compound & space group & method & result \\
\hline
IrCoNb & P6$_3$/mmc & r2SCAN + spin-orbit coupling & magnetic anisotropy constant 2.30 MJ/m³; magnetic anisotropy energy 0.60 meV per magnetic atom \\
GaNi$_{14}$Cr & P4/mmm & r2SCAN + spin-orbit coupling & magnetic anisotropy constant 0.047 MJ/m³; magnetic anisotropy energy 0.0039 meV per magnetic atom \\
Pd$_5$Rh$_4$Fe$_4$ & I4/m & r2SCAN + spin-orbit coupling & magnetic anisotropy constant 0.18 MJ/m³; magnetic anisotropy energy 0.050 meV per magnetic atom; magnetic anisotropy field 0.37 T; magnetic hardness parameter 0.39; bound on the energy product 248 kJ/m³ \\
VTiO$_3$ & R3c & r2SCAN + spin-orbit coupling & magnetic anisotropy constant 0.040 MJ/m³; magnetic anisotropy energy 0.013 meV per magnetic atom \\
Ru$_3$MoV$_4$ & Pmmm & r2SCAN + spin-orbit coupling & magnetic anisotropy constant 0.0066 MJ/m³; magnetic anisotropy energy 0.0011 meV per magnetic atom \\
Ni$_2$Mn$_2$GeSi & Pmc2$_1$ & r2SCAN + spin-orbit coupling & magnetic anisotropy constant 0.052 MJ/m³; magnetic anisotropy energy 0.012 meV per magnetic atom \\
Pt$_{12}$Ni$_3$Fe & P4/mmm & r2SCAN + spin-orbit coupling & magnetic anisotropy constant -1.46 MJ/m³; magnetic anisotropy energy -0.52 meV per magnetic atom \\
Mg3VO4 & Cmmm & r2SCAN + spin-orbit coupling & magnetic anisotropy constant 0.0013 MJ/m³; magnetic anisotropy energy 0.0006 meV per magnetic atom \\
GdCrO$_4$ (gadolinium chromate(V)) & I4$_1$22 & r2SCAN + spin-orbit coupling & magnetic anisotropy constant 0.16 MJ/m³; magnetic anisotropy energy 0.040 meV per magnetic atom \\
Al$_4$Rh$_5$Fe & P4/mmm & r2SCAN + spin-orbit coupling & magnetic anisotropy constant -0.24 MJ/m³; magnetic anisotropy energy -0.20 meV per magnetic atom \\
Al$_5$Mn$_2$Ta & I4/mmm & r2SCAN + spin-orbit coupling & magnetic anisotropy constant -0.30 MJ/m³; magnetic anisotropy energy -0.11 meV per magnetic atom \\
RaRu2O6 & P-31m & r2SCAN + spin-orbit coupling & magnetic anisotropy constant 2.38 MJ/m³; magnetic anisotropy energy 1.0 meV per magnetic atom \\